{"compound": "isolated slab with 6 metal-atom layers built from bulk P21/c Hf0.5Zr0.5O2 in the (010) orientation", "system": "Hf and Zr ordered on alternate planes, bare slab biaxially strained by +3%", "method": "r²SCAN+rVV10", "remark": "not checked against measurements", "surface energy (mean of both faces, relative to the equally strained crystal) [J/m²]": 2.01, "energy relative to the bulk monoclinic (P21/c) phase without strain [meV per cation]": 636.4, "energy of the equally strained crystal that it was cut from relative to the bulk monoclinic (P21/c) phase without strain [meV per cation]": 47.7, "magnitude of the difference between its faces' vacuum levels [eV]": 0.08}
{"compound": "antipolar Pbca ZrO2 (001) slab in vacuum (6 cation layers)", "system": "+3% biaxially strained bare slab, indexed to a 10.1 × 5.3 × 5.1 Å cell", "method": "r²SCAN+rVV10", "remark": "not checked against measurements", "surface energy (mean of both faces, relative to the equally strained crystal) [J/m²]": 1.89, "energy relative to the bulk monoclinic (P21/c) phase without strain [meV per cation]": 659.3, "energy of the equally strained crystal that it was cut from relative to the bulk monoclinic (P21/c) phase without strain [meV per cation]": 107.5, "magnitude of the difference between its faces' vacuum levels [eV]": 0.00}
{"compound": "isolated slab with 8 metal-atom layers built from bulk P21/c HfO2 in the (110) orientation", "system": "double-sided H2O adsorption, 3 per side per 38 Å² cell", "method": "LDA on r²SCAN+rVV10 geometries", "remark": "the same calculation in r2SCAN+rVV10 missed its lab check", "surface energy (mean of both faces, relative to the crystal and free H2O at 0 K) [J/m²]": -0.67, "energy change from the bare film (per H2O taken up, negative if favorable) [eV]": -1.880}
{"compound": "freestanding (100)-oriented cubic fluorite CeO2 (Fm-3m) film 6 cation layers thick", "system": "double-sided NH3 adsorption, 1 per side per 29 Å² cell", "method": "r²SCAN on r²SCAN+rVV10 geometries", "remark": "not checked against measurements", "surface energy (mean of both faces, relative to the crystal and free NH3 at 0 K) [J/m²]": 1.24, "energy relative to the bulk cubic (fluorite, Fm-3m) phase and free NH3 at 0 K [meV per cation]": 378.3, "energy change from the bare film (per NH3 taken up, negative if favorable) [eV]": -0.806}